DFT results

When phenylphosphonic acid adsorbed on clean (111) facet of Cu (0.88 nm² cell) is calculated with r²SCAN+rVV10, the d(O_ads–Cu_surf), shortest is 2.08 Å and the net charge of the adsorbed molecule by Bader charge analysis is -0.06 e.